Q: What does rev-vdW-DF2 give for AbA BcB-stacked Janus bilayer WSSe (S-W-Se/Se-W-S) (stacking read from the bottom up, capitals denote anions, electrostatically doped in a symmetric double-gate geometry, carrier temperature 300 K, ions clamped) (remark: not checked against measurements)?
A: The proportion of carriers residing in layer 1 from the bottom for a total sheet electron density of 0.3×10¹³ cm⁻² is 0.56, the proportion of carriers residing in layer 2 from the bottom for a total sheet electron density of 0.3×10¹³ cm⁻² is 0.44, the proportion of carriers residing in layer 1 from the bottom for a total sheet electron density of 1×10¹³ cm⁻² is 0.56, the proportion of carriers residing in layer 2 from the bottom for a total sheet electron density of 1×10¹³ cm⁻² is 0.44, the proportion of carriers residing in layer 1 from the bottom for a total sheet electron density of 3×10¹³ cm⁻² is 0.55 and the proportion of carriers residing in layer 2 from the bottom for a total sheet electron density of 3×10¹³ cm⁻² is 0.45.

Task: estimate the rev-vdW-DF2 result for 4L MoS2 (AbA/BcB/CaC/AbA) (stacking read from the bottom up, capitals denote anions, electrostatically doped in a symmetric double-gate geometry, carrier temperature 300 K, ions clamped) (remark: not checked against measurements).
Answer: proportion of carriers residing in layer 1 from the bottom for a total sheet electron density of 0.3×10¹³ cm⁻² 0.34, proportion of carriers residing in layer 2 from the bottom for a total sheet electron density of 0.3×10¹³ cm⁻² 0.40, proportion of carriers residing in layer 3 from the bottom for a total sheet electron density of 0.3×10¹³ cm⁻² 0.21, proportion of carriers residing in layer 4 from the bottom for a total sheet electron density of 0.3×10¹³ cm⁻² 0.05, proportion of carriers residing in layer 1 from the bottom for a total sheet electron density of 1×10¹³ cm⁻² 0.33 and proportion of carriers residing in layer 2 from the bottom for a total sheet electron density of 1×10¹³ cm⁻² 0.37

Task: estimate the r2SCAN+rVV10 result for a parallel bilayer of MoSe2 on WSe2 in AbA BcB stacking (sites lettered from the bottom, anions in capitals, strained to a common lattice, doped by two symmetric gates, carriers at 300 K, atoms held fixed) (remark: not checked against measurements).
Answer: proportion of carriers residing in layer 1 from the bottom for a total sheet electron density of 0.3×10¹³ cm⁻² 0.03, proportion of carriers residing in layer 2 from the bottom for a total sheet electron density of 0.3×10¹³ cm⁻² 0.97, proportion of carriers residing in layer 1 from the bottom for a total sheet electron density of 1×10¹³ cm⁻² 0.07, proportion of carriers residing in layer 2 from the bottom for a total sheet electron density of 1×10¹³ cm⁻² 0.93, proportion of carriers residing in layer 1 from the bottom for a total sheet electron density of 3×10¹³ cm⁻² 0.22 and proportion of carriers residing in layer 2 from the bottom for a total sheet electron density of 3×10¹³ cm⁻² 0.78

Q: What does rev-vdW-DF2 with spin-orbit coupling give for bilayer HfSe2 (antiparallel, AbC AcB stacking) (stacking read from the bottom up, capitals denote anions, electrostatically doped in a symmetric double-gate geometry, carrier temperature 300 K, ions clamped) (remark: not checked against measurements)?
A: The proportion of carriers residing in layer 1 from the bottom for a total sheet electron density of 0.3×10¹³ cm⁻² is 0.15, the proportion of carriers residing in layer 2 from the bottom for a total sheet electron density of 0.3×10¹³ cm⁻² is 0.85, the proportion of carriers residing in layer 1 from the bottom for a total sheet electron density of 1×10¹³ cm⁻² is 0.28, the proportion of carriers residing in layer 2 from the bottom for a total sheet electron density of 1×10¹³ cm⁻² is 0.72, the proportion of carriers residing in layer 1 from the bottom for a total sheet electron density of 3×10¹³ cm⁻² is 0.40 and the proportion of carriers residing in layer 2 from the bottom for a total sheet electron density of 3×10¹³ cm⁻² is 0.60.

Q: What does rev-vdW-DF2 with spin-orbit coupling give for bilayer ZrSe2 (antiparallel, AbC AcB stacking) (stacking read from the bottom up, capitals denote anions, electrostatically doped in a symmetric double-gate geometry, carrier temperature 300 K, ions clamped) (remark: not checked against measurements)?
A: The proportion of carriers residing in layer 1 from the bottom for a total sheet electron density of 0.3×10¹³ cm⁻² is 0.10, the proportion of carriers residing in layer 2 from the bottom for a total sheet electron density of 0.3×10¹³ cm⁻² is 0.90, the proportion of carriers residing in layer 1 from the bottom for a total sheet electron density of 1×10¹³ cm⁻² is 0.22, the proportion of carriers residing in layer 2 from the bottom for a total sheet electron density of 1×10¹³ cm⁻² is 0.78, the proportion of carriers residing in layer 1 from the bottom for a total sheet electron density of 3×10¹³ cm⁻² is 0.37 and the proportion of carriers residing in layer 2 from the bottom for a total sheet electron density of 3×10¹³ cm⁻² is 0.63.

Q: What does rev-vdW-DF2 with spin-orbit coupling give for a 4-layer stack of InSe in AbbA BccB AbbA BccB stacking (sites lettered from the bottom, anions in capitals, doped by two symmetric gates, carriers at 300 K, atoms held fixed) (remark: not checked against measurements)?
A: The proportion of carriers residing in layer 1 from the bottom for a total sheet electron density of 0.3×10¹³ cm⁻² is 0.23, the proportion of carriers residing in layer 2 from the bottom for a total sheet electron density of 0.3×10¹³ cm⁻² is 0.28, the proportion of carriers residing in layer 3 from the bottom for a total sheet electron density of 0.3×10¹³ cm⁻² is 0.26, the proportion of carriers residing in layer 4 from the bottom for a total sheet electron density of 0.3×10¹³ cm⁻² is 0.23, the proportion of carriers residing in layer 1 from the bottom for a total sheet electron density of 1×10¹³ cm⁻² is 0.23 and the proportion of carriers residing in layer 2 from the bottom for a total sheet electron density of 1×10¹³ cm⁻² is 0.28.

Q: What does rev-vdW-DF2 give for bilayer SnSe2 (antiparallel, AbC AcB stacking) (stacking read from the bottom up, capitals denote anions, electrostatically doped in a symmetric double-gate geometry, carrier temperature 300 K, ions clamped) (remark: not checked against measurements)?
A: The proportion of carriers residing in layer 1 from the bottom for a total sheet electron density of 0.3×10¹³ cm⁻² is 0.34, the proportion of carriers residing in layer 2 from the bottom for a total sheet electron density of 0.3×10¹³ cm⁻² is 0.66, the proportion of carriers residing in layer 1 from the bottom for a total sheet electron density of 1×10¹³ cm⁻² is 0.35, the proportion of carriers residing in layer 2 from the bottom for a total sheet electron density of 1×10¹³ cm⁻² is 0.65, the proportion of carriers residing in layer 1 from the bottom for a total sheet electron density of 3×10¹³ cm⁻² is 0.38 and the proportion of carriers residing in layer 2 from the bottom for a total sheet electron density of 3×10¹³ cm⁻² is 0.62.

Task: estimate the LDA result for a pair of parallel-oriented WSi2N4 septuple layers stacked AbBcBbA BcCaCcB from bottom to top (stacking read from the bottom up, capitals denote anions, electrostatically doped in a symmetric double-gate geometry, carrier temperature 300 K, ions clamped) (remark: not checked against measurements).
Answer: proportion of carriers residing in layer 1 from the bottom for a total sheet electron density of 0.3×10¹³ cm⁻² 0.04, proportion of carriers residing in layer 2 from the bottom for a total sheet electron density of 0.3×10¹³ cm⁻² 0.96, proportion of carriers residing in layer 1 from the bottom for a total sheet electron density of 1×10¹³ cm⁻² 0.22, proportion of carriers residing in layer 2 from the bottom for a total sheet electron density of 1×10¹³ cm⁻² 0.78, proportion of carriers residing in layer 1 from the bottom for a total sheet electron density of 3×10¹³ cm⁻² 0.37 and proportion of carriers residing in layer 2 from the bottom for a total sheet electron density of 3×10¹³ cm⁻² 0.63

Task: estimate the LDA result for bilayer α-In2Se3 with oppositely polarized layers (tetrahedral sides inward) in AcBbA BcCaB registry (stacking read from the bottom up, capitals denote anions, electrostatically doped in a symmetric double-gate geometry, carrier temperature 300 K, ions clamped) (remark: not checked against measurements).
Answer: proportion of carriers residing in layer 1 from the bottom for a total sheet electron density of 0.3×10¹³ cm⁻² 0.48, proportion of carriers residing in layer 2 from the bottom for a total sheet electron density of 0.3×10¹³ cm⁻² 0.52, proportion of carriers residing in layer 1 from the bottom for a total sheet electron density of 1×10¹³ cm⁻² 0.48, proportion of carriers residing in layer 2 from the bottom for a total sheet electron density of 1×10¹³ cm⁻² 0.52, proportion of carriers residing in layer 1 from the bottom for a total sheet electron density of 3×10¹³ cm⁻² 0.49 and proportion of carriers residing in layer 2 from the bottom for a total sheet electron density of 3×10¹³ cm⁻² 0.51

Task: estimate the r2SCAN+rVV10 result for R-stacked bilayer H-MoTe2 in the AbA BcB configuration (stacking read from the bottom up, capitals denote anions, electrostatically doped in a symmetric double-gate geometry, carrier temperature 300 K, ions clamped) (remark: not checked against measurements).
Answer: proportion of carriers residing in layer 1 from the bottom for a total sheet electron density of 0.3×10¹³ cm⁻² 0.71, proportion of carriers residing in layer 2 from the bottom for a total sheet electron density of 0.3×10¹³ cm⁻² 0.29, proportion of carriers residing in layer 1 from the bottom for a total sheet electron density of 1×10¹³ cm⁻² 0.64, proportion of carriers residing in layer 2 from the bottom for a total sheet electron density of 1×10¹³ cm⁻² 0.36, proportion of carriers residing in layer 1 from the bottom for a total sheet electron density of 3×10¹³ cm⁻² 0.57 and proportion of carriers residing in layer 2 from the bottom for a total sheet electron density of 3×10¹³ cm⁻² 0.43

Q: What does rev-vdW-DF2 give for a parallel bilayer of MoSe2 in AbA BcB stacking (sites lettered from the bottom, anions in capitals, doped by two symmetric gates, carriers at 300 K, atoms held fixed) (remark: not checked against measurements)?
A: The proportion of carriers residing in layer 1 from the bottom for a total sheet electron density of 0.3×10¹³ cm⁻² is 0.58, the proportion of carriers residing in layer 2 from the bottom for a total sheet electron density of 0.3×10¹³ cm⁻² is 0.42, the proportion of carriers residing in layer 1 from the bottom for a total sheet electron density of 1×10¹³ cm⁻² is 0.58, the proportion of carriers residing in layer 2 from the bottom for a total sheet electron density of 1×10¹³ cm⁻² is 0.42, the proportion of carriers residing in layer 1 from the bottom for a total sheet electron density of 3×10¹³ cm⁻² is 0.56 and the proportion of carriers residing in layer 2 from the bottom for a total sheet electron density of 3×10¹³ cm⁻² is 0.44.

Task: estimate the r2SCAN+rVV10 result for parallel bilayer GaSe with AbbA BccB stacking (stacking read from the bottom up, capitals denote anions, electrostatically doped in a symmetric double-gate geometry, carrier temperature 300 K, ions clamped) (remark: not checked against measurements).
Answer: proportion of carriers residing in layer 1 from the bottom for a total sheet electron density of 0.3×10¹³ cm⁻² 0.52, proportion of carriers residing in layer 2 from the bottom for a total sheet electron density of 0.3×10¹³ cm⁻² 0.48, proportion of carriers residing in layer 1 from the bottom for a total sheet electron density of 1×10¹³ cm⁻² 0.52, proportion of carriers residing in layer 2 from the bottom for a total sheet electron density of 1×10¹³ cm⁻² 0.48, proportion of carriers residing in layer 1 from the bottom for a total sheet electron density of 3×10¹³ cm⁻² 0.51 and proportion of carriers residing in layer 2 from the bottom for a total sheet electron density of 3×10¹³ cm⁻² 0.49